Simulation summary

ωB97X-D3(BJ) run on gaseous PhNHMe, name: N-methylaniline finished: length of the longest carbon–carbon bond = 1.409 Å